Calculations on ordered GeS<sub>0.5</sub>Se<sub>1.5</sub> (Cm, monoclinic) with rVV10 yield a heat of formation of -0.21 eV atom⁻¹. With HSE06, we obtain for FeRhF<sub>6</sub> (R-3, rhombohedral) a heat of formation of -2.24 eV atom⁻¹.